{"compound": "triclinic Si₃GeN₄SeO", "space_group": "P1", "system": "+0.75% biaxial strain in the (100) plane", "method": "PBEsol", "energy difference ΔE with respect to the unstrained lattice [meV atom⁻¹]": 1.454, "mean biaxial stress (tension positive) [GPa]": 2.366}
{"compound": "hexagonal TaSi", "space_group": "P6₃/mmc", "system": "at 4.5 GPa", "method": "r2SCAN", "density of electronic states g(E) within roughly 0.2 eV on either side of the Fermi level [states/eV per atom]": 0.760}
{"compound": "monoclinic Hf₃SiO₈", "space_group": "C2/m", "method": "MACE-MPA-0 (machine-learned potential)", "volume per atom [Å³ per atom]": 11.4}
{"compound": "monoclinic Hf₃ZrTi₂N₆", "space_group": "C2/m", "method": "PET-OMAD-S (machine-learned potential)", "volume per atom [Å³ per atom]": 10.8}
{"compound": "tetragonal Ti₃C₂F", "space_group": "P4̄m2", "method": "r2SCAN", "volume per atom [Å³ per atom]": 11.5}
{"compound": "tetragonal HfGeSi₂O₈", "space_group": "I4̄m2", "method": "PBE", "lowest ω_opt(Γ) (< 0 if imaginary) [cm^-1]": -83.31}
{"compound": "orthorhombic TiTa₃Mo₄", "space_group": "Cmm2", "system": "+1% biaxial strain in the (010) plane, other dimensions held", "method": "LDA", "density of electronic states g(E) within roughly 0.2 eV on either side of the Fermi level [states/eV per atom]": 0.962}
{"compound": "Si5GeN8", "space_group": "Pm", "system": "+1.5% uniaxial strain along [100], other dimensions held", "method": "GFN1-xTB (tight binding)", "directional harmonic mean hole mass ⟨1/m_h*⟩⁻¹ [m_e]": 1.699}